{"formula": "AgBS2", "sg": "I-42d", "xc": "PBE", "a-axis length [Å]": 5.491, "lattice constant c [Å]": 8.679, "density [g/cm³]": 4.639, "average nearest-neighbor distance [Å]": 2.109}
{"formula": "hafnium niobium oxide (HfNb3O8)", "sg": "Immm, No. 71", "case": "(010) plane strained biaxially by +3.6%", "xc": "r2SCAN", "atomic volume [Å³/atom]": 13}
{"formula": "H-lanthanum borate", "case": "-1% [001] uniaxial strain", "xc": "HSE06", "computed electronic band gap [eV]": 6.2}
{"formula": "silver indium silicide (Ag2In2Si)", "sg": "Cm, No. 8", "case": "P = 16 GPa", "xc": "LDA", "atomic volume [Å³/atom]": 16}
{"formula": "tungsten rhenium sulfide (WReS4)", "sg": "P-6m2, No. 187", "xc": "PBE+D3(BJ)", "a-axis length [Å]": 3.146, "lattice constant c [Å]": 12.00, "density [g/cm³]": 8.042, "average nearest-neighbor distance [Å]": 2.403}
{"formula": "SrCaHg4Bi4", "sg": "P2/m", "xc": "PBE", "remark": "doubtful", "DOS near EF (about ±0.2 eV) [states/eV per atom]": 0.356}
{"formula": "intermetallic NiCu7", "sg": "Cmmm, No. 65", "xc": "LDA", "remark": "doubtful: it includes the strain energy of another functional's geometry", "E_form [eV per atom]": 0.0}
{"formula": "cadmium tin antimonide (CdSnSb2)", "sg": "R3m, No. 160", "case": "(0001) plane strained biaxially by -1.5%", "xc": "PBEsol", "a-axis length [Å]": 4.553, "lattice constant c [Å]": 22.58, "density [g/cm³]": 5.833, "average nearest-neighbor distance [Å]": 2.768, "shortest Sb nearest-neighbour distance [Å]": 2.713, "distance from antimony to the furthest atom in its first coordination sphere [Å]": 2.893}